Calculated properties

Compound	Space group	System	lab value	Theory	Remark	Result
AlAs	F-43m	V migration by the interstitial mechanism, zinc-blende, charge 0, unpaired electrons: 5	-	r²SCAN	-	3D migration energy barrier Em 1.02 eV
Ni	Fm-3m	Cr migration by the vacancy mechanism, fcc, on Ni's site, paired with a vacancy of Ni	Ni (Fm-3m): activation energy of diffusion = 2.82 eV (for Cr, radioactive tracer)	r²SCAN	-	3D migration energy barrier Em 1.19 eV; energy at the top of the highest solute-atom jump 0.84 eV; activation energy for diffusion (Ea) 2.73 eV; vacancy formation energy E_f 1.52 eV; binding energy of the solute-vacancy pair (positive when bound) -0.02 eV
rutile GeO₂	-	vacancy-mediated Cl diffusion on the O sublattice, singly positive	-	r²SCAN	-	3D migration energy barrier Em 4.49 eV; energy at the top of the highest solute-atom jump 3.13 eV
InGaAs2	P-4m2	La migration by the interstitial mechanism, ordered zinc-blende, charge +3	-	HSE	-	migration barrier in the (0 0 1) plane 0.84 eV
GaP	-	interstitial Co (Coᵢ) diffusion, singly positive, unpaired electrons: 2	-	r²SCAN	-	3D migration energy barrier Em 0.59 eV
polar orthorhombic HfO₂	-	interstitial Ta (Taᵢ) diffusion, doubly positive, unpaired electrons: 1	-	HSE	r2SCAN's barrier changed by +0.33 eV from the smaller supercell to the larger, so it may not be converged in the cell's size	migration energy along [0 0 1] 2.50 eV
4H-SiC	-	vacancy-mediated Bi diffusion on the Si sublattice, doubly negative, unpaired electrons: 1	-	HSE	this method missed its lab check	migration barrier in the (0 0 1) plane 3.43 eV
zincblende BAs	-	interstitial Cr (Crᵢ) diffusion, net charge 0	-	RPA+ on HSE06's orbitals	At the highest saddle the closed shell isn't the lowest electronic state; If the spin changes on the way, to 4 unpaired electrons, the barrier in r2SCAN could be as low as 1.86 eV; If the spin changes on the way, to 4 unpaired electrons, the barrier in HSE06 could be as low as 1.51 eV; If the spin changes on the way, to 2 unpaired electrons, the barrier in r2SCAN in the smaller cell could be as low as 2.58 eV; HSE06's own value at that k-point differs by 0.35 eV from that with the cell's usual sampling, so the defect's levels disperse or its state differs; this method missed its lab check	energy barrier for migration in three dimensions 3.47 eV
CdTe	-	interstitial Si (Siᵢ) diffusion, doubly positive	-	RPA+ on HSE06's orbitals	this method missed its lab check	energy barrier for migration in three dimensions 0.69 eV
LaAlO3	-	Ag migration by the interstitial mechanism, rhombohedral, charge +1	-	CCSD(T) embedded in RPA+	this method missed its lab check	energy barrier for migration in three dimensions 1.40 eV
GaSb	-	interstitial Au (Auᵢ) diffusion, singly positive	-	HSE	-	energy barrier for migration in three dimensions 0.33 eV
SnO2	P42/mnm	Co migration by the interstitial mechanism, rutile, charge +2, unpaired electrons: 3	-	HSE	-	migration energy along [0 0 1] 0.23 eV
bulk 2H-WS₂	-	interstitial Ge (Geᵢ) diffusion, doubly positive	-	HSE	r2SCAN's barrier changed by -0.18 eV from the smaller supercell to the larger, so it may not be converged in the cell's size	migration barrier in the (0 0 1) plane 1.29 eV
α-ZnP2	P43212	Zn migration by the vacancy mechanism, charge: 2, path: the easiest	-	HSE06 on a learned potential's paths	-	E_mig 1.19 eV
CdZn₇Se₈	F4̄3m, cubic	interstitial Zn (Znᵢ) diffusion, ion charge: 2, path: the easiest	-	r2SCAN on a learned potential's paths	-	E_mig 0.74 eV
orthorhombic Si₂N₂O	-	interstitial B (Bᵢ) diffusion, triply positive	-	r²SCAN	this method missed its lab check	migration energy along the [0 0 1] direction 1.48 eV
hexagonal BN	-	interstitial Fe (Feᵢ) diffusion, net charge 0, unpaired electrons: 2	-	HSE	-	migration barrier in the (0 0 1) plane 0.77 eV
Si	-	H migration by the interstitial mechanism, diamond-cubic, charge -1	-	CCSD(T) embedded in RPA+	-	energy barrier for migration in three dimensions 0.45 eV
AlN	-	interstitial Mg (Mgᵢ) diffusion, doubly positive	-	RPA+ on r2SCAN's orbitals	this method missed its lab check	migration barrier in the (0 0 1) plane 1.97 eV
η-carbide-type Ti₃Cu₃O	-	Cu diffusion via vacancies, path: the easiest	-	r2SCAN on a learned potential's paths	-	E_mig 0.56 eV
GaAs	-	interstitial Mo (Moᵢ) diffusion, doubly positive, unpaired electrons: 2	-	r²SCAN	If the spin changes on the way, to 4 unpaired electrons, the barrier in r2SCAN could be as low as 1.17 eV; If the spin changes on the way, to 4 unpaired electrons, the barrier in HSE06 could be as low as 1.20 eV	energy barrier for migration in three dimensions 1.45 eV
fluorite-type CaF₂	-	interstitial O (Oᵢ) diffusion, doubly negative	-	HSE	In r2SCAN a form with the displaced host atom further from the guest, or the host further rearranged, lies up to 0.1 eV below the lowest compact form; this method missed its lab check	energy barrier for migration in three dimensions 1.52 eV
corundum Al₂O₃	-	interstitial Mg (Mgᵢ) diffusion, doubly positive	-	RPA+ on r2SCAN's orbitals	this method missed its lab check	energy barrier for migration in three dimensions 2.90 eV
Nb	-	interstitial N (Nᵢ) diffusion	-	r²SCAN	-	3D migration energy barrier Em 1.46 eV
In₃S₄	Fd3̄m, cubic	S diffusion via vacancies, path: the easiest	-	r2SCAN on a learned potential's paths	-	E_mig 0.94 eV
Ge5As2Te8	P-3m1	Te migration by the vacancy mechanism, path: the easiest	-	r2SCAN+rVV10 on a learned potential's paths	-	E_mig 1.01 eV
low-BaSi₂O₅	-	Ba diffusion via vacancies, ion charge: 2, path: the easiest	-	HSE06 on a learned potential's paths	-	E_mig 1.52 eV
SnTa2O6	C2/c	O migration by the vacancy mechanism, charge: -2, path: the easiest	-	HSE06 on a learned potential's paths	-	E_mig 1.13 eV
InP	F-43m	Sn migration by the interstitial mechanism, zinc-blende, charge 0	-	HSE	-	3D migration energy barrier Em 0.86 eV
wurtzite-derived Zn₃MoN₄	-	Zn diffusion via vacancies, ion charge: 2, path: the easiest	-	r2SCAN on a learned potential's paths	-	E_mig 1.22 eV
α-quartz SiO₂	-	interstitial B (Bᵢ) diffusion, singly negative	-	RPA+ on r2SCAN's orbitals	The r2SCAN search in the smaller supercell gave a path whose top lies 0.4 eV above this path's highest saddle in that same cell; this method missed its lab check	energy barrier for migration in three dimensions 2.49 eV
zircon-type ZrSiO₄	-	vacancy-mediated C diffusion on the O sublattice, doubly negative	-	r²SCAN	-	3D migration energy barrier Em 3.95 eV; energy at the top of the highest solute-atom jump 3.95 eV